- La2Si2O7 with an amorphous structure, reaction Si-O + HF → Si-F + H-O of one molecule with one Si-O bond, site selected as typical, Si–O distance 1.66 Å, first shell of 4 O for the attacked Si and 2 Si for the leaving O, Si–O–Si = 118°: PBE0-D3(BJ) on r2SCAN+rVV10 geometries (remark: a learned potential made the glass; the attacked bond doesn't fully break) calculated Γ-point band gap of the product supercell 6.90 eV
- amorphous SiOCN with 11% H (modelled as Si40O40N18C10H14), reaction Si-N + CH3OH → Si-OCH3 + H-N of one molecule with one Si-N bond, at one 1.78 Å bond picked as typical, with the attacked Si bonded to 1 O, 2 N and 1 C, and the leaving N to 3 Si at angles of 109° and 126° to the bond: r2SCAN+rVV10 (remark: the glass is a bond-switching model; the attacked bond doesn't fully break; a higher saddle may lie on the way) calculated Eg(Γ) at the transition state 4.52 eV
- As2Se3 with an amorphous structure, reaction As-As + HCl → As-Cl + H-As of one molecule with one As-As bond, typical single bond, r = 2.5 Å, attacked As (2 Se, 1 As), leaving As (2 Se, 1 As, at 89° and 101° to the bond): PBE0-D3(BJ) on r2SCAN+rVV10 geometries (remark: a learned potential made the glass) calculated gamma-point energy gap of the simulation cell before exposure to the molecule 2.53 eV, calculated Γ-point band gap of the supercell in the pre-reaction complex 2.47 eV, calculated Γ-point band gap of the product supercell 2.50 eV
- Al2SiO5 with an amorphous structure, reaction Al-O + HCl → Al-Cl + H-O of one molecule with one Al-O bond, representative scissile bond of 1.91 Å, attacked Al center 6-fold coordinated by O, departing O 3-fold by Al, angled 95° and 164° from that bond: PBE0-D3(BJ) on r2SCAN+rVV10 geometries (remark: a learned potential made the glass; the molecule falls apart with no barrier) calculated Γ-point band gap of the product supercell 6.64 eV
- In2O3 with an amorphous structure, reaction In-O + H2 → In-H + H-O of one molecule with one In-O bond, one bond selected for low product energy, r = 2.05 Å, CN(attacked In) = 5 O, CN(leaving O) = 3 In, angles to the bond at the leaving atom 100° and 141°: PBE0-D3(BJ) on r2SCAN+rVV10 geometries (remark: a learned potential made the glass) calculated gamma-point energy gap of the simulation cell before exposure to the molecule 2.79 eV, calculated Γ-point band gap of the supercell in the pre-reaction complex 2.90 eV
- hybrid organosilica glass (SiCOH) with CH2 substituted for one in four bridging oxygens (simulation cell Si32C16O48H32), reaction Si-C + HBr → Si-Br + H-C of one molecule with one Si-C bond, one typical bond, r = 1.84 Å, θ(Si–C–X) = 110°/110°/110°, nearest neighbors of attacked Si: 3 O and 1 C, of leaving C: 2 H and 2 Si: PBE0-D3(BJ) on r2SCAN+rVV10 geometries (remark: the glass is a bond-switching model) calculated gamma-point energy gap of the simulation cell before exposure to the molecule 7.01 eV, calculated Γ-point band gap of the supercell in the pre-reaction complex 7.08 eV, calculated Eg(Γ) at the transition state 4.61 eV, calculated Γ-point band gap of the product supercell 6.84 eV
- amorphous CaMgSi2O6, reaction Mg-O + NH3 → Mg-NH2 + H-O of one molecule with one Mg-O bond, at one 2.1 Å bond picked for a low transition state, with the attacked Mg bonded to 5 O, and the leaving O to 1 Si, 2 Mg and 1 Ca at angles of 94°, 96° and 163° to the bond: PBE0-D3(BJ) on r2SCAN+rVV10 geometries (remark: a learned potential made the glass) calculated gamma-point energy gap of the simulation cell before exposure to the molecule 6.39 eV, calculated Γ-point band gap of the supercell in the pre-reaction complex 6.31 eV, calculated Eg(Γ) at the transition state 5.49 eV, calculated Γ-point band gap of the product supercell 5.63 eV
- ZnSnO3 with an amorphous structure, reaction Zn-O + HF → Zn-F + H-O of one molecule with one Zn-O bond, at one 2 Å bond picked for a low transition state and for a low product, with the attacked Zn bonded to 4 O, and the leaving O to 1 Zn and 2 Sn at angles of 102° and 117° to the bond: PBE0-D3(BJ) on r2SCAN+rVV10 geometries (remark: a learned potential made the glass) calculated gamma-point energy gap of the simulation cell before exposure to the molecule 3.13 eV
- GeSe with an amorphous structure, reaction Ge-Ge + H2O → Ge-OH + H-Ge of one molecule with one Ge-Ge bond, for cleavage of one 2.65 Å bond chosen for its low TS energy, with attack on Ge bound to 2 Se and 2 Ge, the leaving-group Ge joined to 2 Se and 2 Ge at 99°, 108° and 140° to the cleaved bond: PBE0-D3(BJ) on r2SCAN+rVV10 geometries (remark: a learned potential made the glass) calculated gamma-point energy gap of the simulation cell before exposure to the molecule 1.99 eV, calculated Γ-point band gap of the supercell in the pre-reaction complex 2.00 eV, calculated Γ-point band gap of the product supercell 2.10 eV
- Hf2Si2O5N2 with an amorphous structure, reaction Si-N + H2 → Si-H + H-N of one molecule with one Si-N bond, cleavage of one 1.71 Å bond selected for a low-lying TS, attacked Si coordinated to 2 O and 2 N, departing N to 1 Si and 3 Hf at 84°, 123° and 134° relative to the cleaved bond: r2SCAN+rVV10 (remark: a learned potential made the glass; the attacked bond doesn't fully break; a higher saddle may lie on the way) calculated Eg(Γ) at the transition state 3.08 eV
- Zr2Al2O7 with an amorphous structure, reaction Al-O + H2 → Al-H + H-O of one molecule with one Al-O bond, attack at Al 5-fold coordinated by O, leaving O linked to 2 Al and 1 Zr at 104° and 136° to the reacting bond, one 1.81 Å bond chosen for low product energy: PBE0-D3(BJ) on r2SCAN+rVV10 geometries (remark: a learned potential made the glass; the attacked bond doesn't fully break) calculated Eg(Γ) at the transition state 5.95 eV, calculated Γ-point band gap of the product supercell 5.51 eV
- amorphous Ta3N5, reaction Ta-N + HBr → Ta-Br + H-N of one molecule with one Ta-N bond, at one 2.18 Å bond picked as typical, with the attacked Ta bonded to 6 N, and the leaving N to 3 Ta at angles of 92° and 95° to the bond: PBE0-D3(BJ) on r2SCAN+rVV10 geometries (remark: a learned potential made the glass; the molecule falls apart with no barrier; the attacked bond doesn't fully break) calculated Γ-point band gap of the product supercell 2.95 eV